| Formula | Space group | System | Theory | B$_0$ [GPa] | measured |
|---|---|---|---|---|---|
| LaSc$_2$N$_3$ | P$\bar{3}$m1 | - | PET-OMat-S (machine-learned potential) | 155 | - |
| Cs5RbI6 | P2/m | - | DFT-PBE | 10 | - |
| Ru$_3$Ge | Pm$\bar{3}$m | - | PET-OMat-S (machine-learned potential) | 232 | - |
| BaGe2P2 | I4/mmm | - | PET-MAD-S 1.6 (machine-learned potential) | 42 | - |
| Mn3TeO6 | R3 | - | MACE-MPA-0 (machine-learned potential) | 139 | - |
| Zn5SSe2Te2 | R3m | - | Stillinger-Weber (force field) | 87 | - |
| BaTiO3 | Pm-3m | on the lattice of BaSnO3 | DFT-PBEsol | 108 | unstrained BaTiO3 (cubic perovskite, Pm-3m): bulk modulus = 200 GPa |
| Hg$_6$SSe$_4$Te | P3m1 | - | PET-OMat-S (machine-learned potential) | 39 | - |
| MoNb2CN2 | P3m1 | - | PET-OMAD-S (machine-learned potential) | 277 | - |
| Sr$_2$TiPbO$_6$ | P4/mmm | - | DFT-PBEsol | 148 | - |
| cubic strontium titanate | Pm$\bar{3}$m | - | PW91 | 173 | bulk modulus = 176 GPa |
| α-tin | Fd$\bar{3}$m | - | SevenNet-l3i5 (machine-learned potential) | 27 | bulk modulus = 42.6 GPa (α (diamond cubic)) |
| ilmenite-type magnesium metastannate | R$\bar{3}$ | - | rigid-ion Morse (force field) | 150 | - |
| MgZr$_2$N$_3$Cl | P4/mmm | - | DFT-PBEsol | 166 | - |
| NbSiC$_2$ | P6$_3$mc | - | SevenNet-0 (machine-learned potential) | 194 | - |
| Ge$_2$SSe | Pmc2$_1$ | - | r2SCAN+rVV10 | 30 | - |